First-principles data

formula; system; method; remark; Ru 3d5/2 BE (vs. EF, one-point calibration to experiment) [eV]; ruthenium 3d5/2 core-electron binding energy shift (ΔCEBE) from the same level in the substrate [eV]; initial-state component of the Ru 3d5/2 binding energy shift with respect to the substrate line [eV]; final-state (screening) contribution to the Ru 3d5/2 binding energy shift from the substrate line [eV]
bare Ru(0001); "surface Ru atom (bonded to 9 Ru, and to Si of the adsorbate; level with the adsorbate-free surface's top heavy atom; one of 3 alike) beside the adsorbed product of the step SiH2Cl* → SiH2* + Cl* (earlier: SiH2Cl2 dissociates at its bond to Cl), coverage 0.99 per nm²"; r2SCAN ΔSCF on r2SCAN+rVV10 geometries; "its lab check passed, but had no case like this; two H had left the Si atom beforehand, which the equation doesn't show; the product may have lower forms"; 279.63; -0.37; -0.35; -0.02